RuAl2 (space group Fddd), +1.5% uniaxial strain along [010] | LAK | elastic strain energy 2.879 meV atom⁻¹ | longitudinal stress in uniaxial tension (+) or compression (−) 4.361 GPa
kesterite-type ZnCu2GeTe4, +1% biaxial strain parallel to (110) | BEEF-vdW | elastic strain energy 1.394 meV atom⁻¹ | average in-plane stress (tensile positive) 0.807 GPa
Zn2MgO3 (space group I-4m2), -1% biaxial strain parallel to (001) | PBEsol+U | elastic strain energy 0.873 meV atom⁻¹ | average in-plane stress (tensile positive) -1.135 GPa
A15 tungsten, uniaxial [110] strain of +0.5% | GFN1-xTB (tight binding) | elastic strain energy 0.159 meV atom⁻¹ | longitudinal stress in uniaxial tension (+) or compression (−) 0.571 GPa
dihafnium silicide (space group I4/mcm), +2.4% biaxial strain parallel to (001) | DFT (r2SCAN) | elastic strain energy 20.54 meV atom⁻¹ | average in-plane stress (tensile positive) 7.153 GPa
Zn3CaSeTe3 (space group R3m), +1.6% equibiaxial strain in (0001), other strain components zero | MACE-MPA-0 (machine-learned potential) | elastic strain energy 4.317 meV atom⁻¹ | average in-plane stress (tensile positive) 1.328 GPa
SnSi7 (space group Amm2), +2.25% uniaxial strain along [001] | GFN1-xTB (tight binding) | elastic strain energy 2.867 meV atom⁻¹ | longitudinal stress in uniaxial tension (+) or compression (−) 1.816 GPa
PtSnHfSe6 (space group R3), +2.4% biaxial strain parallel to (0001) | r²SCAN+rVV10 | elastic strain energy 10.34 meV atom⁻¹ | average in-plane stress (tensile positive) 2.714 GPa
GaAl2P2As (space group I-4m2), +1.5% uniaxial strain along [110] | PBEsol+D3 | elastic strain energy 1.192 meV atom⁻¹ | longitudinal stress in uniaxial tension (+) or compression (−) 1.244 GPa
L10 PtCo, uniaxial [110] strain of +1.2% | MEAM (force field) | elastic strain energy 0.873 meV atom⁻¹ | longitudinal stress in uniaxial tension (+) or compression (−) 1.754 GPa
HgK2SiSe4 (space group I-42m), uniaxially strained by +2.4% along [001], zero transverse strain | PET-MAD-S 1.6 (machine-learned potential) | elastic strain energy 3.617 meV atom⁻¹ | longitudinal stress in uniaxial tension (+) or compression (−) 1.741 GPa
wurtzite BP (space group P63mc), +2.25% biaxial strain in the (11-20) plane | DFT-LDA | elastic strain energy 15.98 meV atom⁻¹ | average in-plane stress (tensile positive) 9.737 GPa
B2AsSb (space group R3m), +1.6% biaxial strain parallel to (0001) | PBEsol+D3 | elastic strain energy 7.021 meV atom⁻¹ | average in-plane stress (tensile positive) 4.611 GPa
Cu3Au-type SnPd3, +3.6% equibiaxial strain in (001), other strain components zero | AM05 | elastic strain energy 42.71 meV atom⁻¹ | average in-plane stress (tensile positive) 11.22 GPa
Ge4C (space group R3m), +1% biaxial strain parallel to (0001) | PET-OMat-S (machine-learned potential) | elastic strain energy 1.788 meV atom⁻¹ | average in-plane stress (tensile positive) 1.484 GPa
NaCl-type strontium oxide, -1.6% biaxial strain parallel to (001) | rigid-ion Morse (force field) | elastic strain energy 5.574 meV atom⁻¹ | average in-plane stress (tensile positive) -3.433 GPa
wurtzite indium antimonide, under +4.5% shear between [0001] and [1-100] | DFT (r2SCAN) | elastic strain energy 3.828 meV atom⁻¹ | τ 0.785 GPa
MgBaPH (space group P63mc), -3% equibiaxial strain in (0001), other strain components zero | PBEsol+D3(BJ)+SOC | elastic strain energy 16.92 meV atom⁻¹ | average in-plane stress (tensile positive) -4.483 GPa
zirconium titanate (space group C2), +1.5% biaxial strain parallel to (001) | DFT (PBEsol) | elastic strain energy 3.596 meV atom⁻¹ | average in-plane stress (tensile positive) 2.996 GPa
BAlAs2 (space group Pmm2), +1.5% biaxial strain in the (001) plane | DFT (PBEsol) | elastic strain energy 4.123 meV atom⁻¹ | average in-plane stress (tensile positive) 2.426 GPa
spinel CdIn2O4 (space group Fd-3m), +2% biaxial strain in the (110) plane, other dimensions held | DFT (PBEsol) | elastic strain energy 10.49 meV atom⁻¹ | average in-plane stress (tensile positive) 5.808 GPa
Ge (space group P43212), +3.38% shear strain between [110] and [001] | Tersoff (force field) | elastic strain energy 1.778 meV atom⁻¹ | τ 0.773 GPa
SnCd2Cs2Te4 (space group C2/m), uniaxial [100] strain of -2% | DFT-LDA | elastic strain energy 1.887 meV atom⁻¹ | longitudinal stress in uniaxial tension (+) or compression (−) -0.882 GPa
Sb2Se2Te (space group R3m), uniaxially strained by +2.4% along [1-100], zero transverse strain | rVV10 | elastic strain energy 4.207 meV atom⁻¹ | longitudinal stress in uniaxial tension (+) or compression (−) 1.817 GPa
2H-ScCuO2 (space group P63/mmc), +2.25% shear strain between [0001] and [11-20] | DFT (r2SCAN) | elastic strain energy 0.424 meV atom⁻¹ | τ 0.457 GPa
Ga3In2P3As2 (space group R3m), +0.5% biaxial strain parallel to (11-20) | MACE-MPA-0+D3(BJ) (machine-learned potential) | elastic strain energy 0.494 meV atom⁻¹ | average in-plane stress (tensile positive) 0.665 GPa
Bi2Se2IBr (space group Pm), uniaxial [001] strain of +2.4% | r²SCAN+D4 | elastic strain energy 1.858 meV atom⁻¹ | longitudinal stress in uniaxial tension (+) or compression (−) 0.733 GPa
Al5PSb4 (space group I-4), -1.2% biaxial strain parallel to (001) | PET-OMAD-S (machine-learned potential) | elastic strain energy 2.085 meV atom⁻¹ | average in-plane stress (tensile positive) -1.027 GPa
MgRb2GeTe4 (space group I-42m), +1.6% equibiaxial strain in (100), other strain components zero | MACE-MPA-0 (machine-learned potential) | elastic strain energy 2.101 meV atom⁻¹ | average in-plane stress (tensile positive) 0.545 GPa
BiY2O2 (space group I4/mmm), +2.4% equibiaxial strain in (100), other strain components zero | SevenNet-l3i5 (machine-learned potential) | elastic strain energy 11.07 meV atom⁻¹ | average in-plane stress (tensile positive) 3.422 GPa
1T-silicon ditelluride, -1.2% biaxial strain parallel to (0001) | rVV10 | elastic strain energy 2.748 meV atom⁻¹ | average in-plane stress (tensile positive) -1.436 GPa
Ga3N2As (space group P3m1), +2% biaxial strain parallel to (10-10) | PET-MAD-S 1.6 (machine-learned potential) | elastic strain energy 8.453 meV atom⁻¹ | average in-plane stress (tensile positive) 4.507 GPa